DFT results

r2SCAN run on Ta2Pt (Fmmm) finished: elastic stiffness C44 = 69.6 GPa, elastic stiffness C55 = 101 GPa, elastic stiffness C66 = 86.9 GPa
r2SCAN+rVV10 run on LaYTeSe (R3m, #160) finished: elastic stiffness C11 = 107 GPa, elastic stiffness C12 = 38.2 GPa, elastic stiffness C13 = 57.2 GPa, elastic stiffness C33 = 123 GPa, elastic stiffness C44 = 53.2 GPa, elastic stiffness C14 = -13.6 GPa
r2SCAN run on Zr2IrCu (Pmc2_1, #26) finished: formation energy = -0.60 eV/atom
r2SCAN run on Ti2Ru (I4/mmm, #139) finished: 400–700 nm absorption cross section per volume of a sphere in water in the small-particle limit = 8.7 μm²/μm³, 700–1350 nm absorption cross section per volume of a sphere in water in the small-particle limit = 4.8 μm²/μm³
r2SCAN+rVV10 run on Ba2SrCu (Cmcm) finished: local magnetic moment on Sr = 0.03 Bohr magnetons
r2SCAN run on HgScPuO6 (P-31c) finished: average QTAIM charge of Hg = 1.24 e, average QTAIM charge of Sc = 2.09 e, average QTAIM charge of Pu = 2.73 e, average QTAIM charge of O = -1.01 e
r2SCAN with spin–orbit coupling run on K3ScU2O9 (P-3m1, #164) finished: valence-band spin-splitting energy = 0.00 meV, k-linear spin-splitting coefficient of the valence band = 0.00 eV Å, conduction band spin-splitting energy = 0.00 meV, k-linear conduction-band spin-splitting coefficient = 0.00 eV Å
r2SCAN run on SrCaAu2 (Amm2, #38) finished: position of the reflectivity dip = 510 nm, dip reflectance = 35 %
r2SCAN run on MgSc2TaN4 (P2/m, #10) finished: width of the hyperbolic frequency range = 0.37 eV, average imaginary part of the interband relative permittivity (800–2500 nm) = 1.4
r2SCAN run on Cu6GaSi (Pmm2, #25) finished: average QTAIM charge of Cu = -0.04 e, average QTAIM charge of Ga = 0.24 e, average QTAIM charge of Si = 0.03 e
r2SCAN+rVV10 run on C13H11N3O2S (P-1, #2) finished: mh at 2° to [100] = 2.9 mₑ, hole mass mh at 5 degrees from [01−1] = 16 mₑ
r2SCAN run on Nb2VMn5B2 (P4/mbm, #127) finished: g(EF) = 0.52 per eV per atom
r2SCAN+rVV10 run on C22H14Br2O2 (P-1, #2) finished: mean C Bader volume = 9.7 Å^3, mean H Bader volume = 6.5 Å^3, mean O Bader volume = 16.3 Å^3, mean Br Bader volume = 34.4 Å^3
r2SCAN+rVV10 run on Ba3SiO (Pm-3m) finished: ε1 at 633 nm = 6.6, dielectric loss factor ε″ at 633 nm wavelength = 12
r2SCAN+rVV10 run on LaPdSb2 (P4/nmm, #129) finished: position of the reflectivity dip = 590 nm, dip reflectance = 40 %
r2SCAN run on Ca2Pt3Sn5 (Pnma, #62) finished: 3d-projected local density of states at the Fermi level per eV per calcium atom = 0.20, 5d-projected local density of states at the Fermi level per eV per platinum atom = 0.15, 5s-projected local density of states at the Fermi level per eV per tin atom = 0.050, 5p-projected local density of states at the Fermi level per eV per tin atom = 0.26